Simulation summary

| Crystal | Symmetry | System | Functional | Remark | Result |
|---|---|---|---|---|---|
| chlorine grain-boundary diffusion along the CSL Σ5 (210)[001] symmetric tilt boundary in face-centred cubic gold | - | - | RPBE | the same calculation in r2SCAN missed its lab check | total activation energy for diffusion along [001] 0.46 eV |
| decomposition of MoI$_{4}$* to MoI$_{3}$* + I* over silicon-terminated Mo$_{3}$Si(110) with preadsorbed chlorine (7.4 atoms/nm²) | - | periodic surface cell of 1.35 square nanometres | optB88-vdW//rev-vdW-DF2 | the same calculation in rev-vdW-DF2 missed its lab check on clean surfaces' barriers; the layer rearranges into a higher form than its reference, and a lower one may exist; it binds differently on the clean surface | transition-state energy relative to that on the clean surface, both referenced to the gas phase 2.74 eV |
| reaction AlH3(N(CH3)3)* → AlH2(N(CH3)3)* + H* on Al-terminated RuAl(100) precovered with 13.0 F per nm² | - | periodic surface cell of 1.07 square nanometres | r²SCAN+rVV10//rev-vdW-DF2 | the same calculation in rev-vdW-DF2 missed its lab check on clean surfaces' barriers; the surface itself rearranges; the layer rearranges into a higher form than its reference, and a lower one may exist; no saddle, as the path falls straight to the products; the top lies below the separated reactants or products | barrier along the proposed path, relative to the gas-phase reactant -2.70 eV |
| Re-substituted InGaZnO$_{4}$ (R3m, 11.1% of the In sublattice, 1.4×10²¹ cm⁻³) | - | Ga and Zn ordered into separate layers, periodic impurities in the neutral charge state, lattice vectors from r2SCAN before doping, SOC off | HSE06 on r²SCAN geometries | not checked against measurements | host-core-aligned shift of the valence band maximum (VBM) with doping -0.002 eV; spectral weight P$_{Km}$(k) of the valence band edge state 98 %; Re contribution to the valence band maximum 0.2 %; doping-induced conduction band edge shift (aligned at the host cores) -0.102 eV; unfolded weight at the conduction band edge E$_{c}$ 99 %; Re character of the CBM 1.8 % |
| HfN | Fm-3m, cubic | I interstitial migration, I_N at rest (N ejected), p(HI) = p(H$_{2}$) = 1 bar, infinite dilution, compound formation suppressed | r²SCAN+rVV10 + harmonic transition-state theory on rescaled r²SCAN geometries and vibrations | not checked against measurements; the lowest interstitial has a host atom off its site, which may take a high barrier to reach; the small cell strains the interstitial, raising its energy; the small cell strains the saddle, raising its energy; a lower path may have been missed; reaching this path from the most stable site may cost more | log₁₀ of the permeability Φ (atoms m⁻¹ s⁻¹) at 100 °C -223.9; log₁₀ of the permeability Φ (atoms m⁻¹ s⁻¹) at 400 °C -116.6; log₁₀ of the permeability Φ (atoms m⁻¹ s⁻¹) at 800 °C -66.7 |
| lone Al adatom at a step of Ag(100) whose edge runs along a close-packed row | - | - | transition-state theory on RPBE with r²SCAN+rVV10's prefactor | the same calculation in r2SCAN+rVV10 missed its lab check on barriers | single-path rate of adatom descent at the step via the hopping mechanism at 25 °C 9.2 s⁻¹; single-path rate of adatom descent at the step via the hopping mechanism at 100 °C 2200 s⁻¹; single-path rate of adatom descent at the step via the hopping mechanism at 250 °C 1.2e+06 s⁻¹; single-path rate of adatom descent at the step via the hopping mechanism at 400 °C 3.7e+07 s⁻¹ |
| amorphous gallium zinc oxide with an atomic Ga:Zn ratio of 1:1 | - | O atom (bonded to 1 Ga and 2 Zn; 2.94 Å from the defect) at an O vacancy holding one H (charge -1; as H on metal; the missing O was bonded to 1 Ga and 2 Zn; nearest metals Ga at 1.7 Å, Zn at 2.0 Å, Zn at 2.3 Å, Zn at 2.8 Å and Ga at 3.6 Å) | HSE06 on r²SCAN geometries | such values missed their lab check; a learned potential made the glass; it may ionize in a larger cell; metals trap two of the electrons | C_Q (e²qQ/h) of ¹⁷O 5.27 MHz |
| CO adsorbed on Si/Ti-terminated Ti$_{5}$Si$_{3}$(0001) | - | periodic surface cell of 1.44 square nanometres | rev-vdW-DF2 | not checked against measurements; the surface itself rearranges; at best metastable in rev-vdW-DF2 | average adsorption energy per adsorbate at a coverage of 15.3 nm⁻² (negative if bound) -0.90 eV |
| h-BN | P6$_{3}$/mmc, hexagonal | Mg at the B position next to a B-on-N antisite (MgB–BN), at the measured lattice, charge +2, spin 1/2, about Cs symmetry, nucleus: Mg with 3 N at 2.15 to 2.18 Å and 1 B at 2.28 Å, part of the defect, 2.28 Å from the atom with the most spin | DD-PBE0 on HSE06 geometries | the sign means little, as η is near 1 | e²qQ/h for ²⁵Mg 11.6 MHz |
| Si_C near the nitrided SiO$_{2}$/4H-SiC(11-20) heterointerface | - | 3.8 Å inside the 4H-SiC as measured from interface 2, site with 4 bonds to Si | DFT (r2SCAN) | one site in one model; the same calculation in HSE06 missed its lab check | effective correlation energy U_eff at charge state +1 0.52 eV |
| initially bare Nb(110), after adsorbing 3.3 H per nm² | - | reaction H(g) → H(surface), 0.92 nm² cell | r²SCAN+rVV10 | this method missed its lab check | mean reaction energy between zero coverage and this coverage -3.43 eV |
| gas-phase activation of H$_{2}$S by Rh(acac) to give the oxidative addition product RhH(acac)(SH) | - | acac: acetylacetonate | ωB97X-D3(BJ) | - | partial charge on the product's rhodium atom (Hirshfeld scheme) 0.39 e |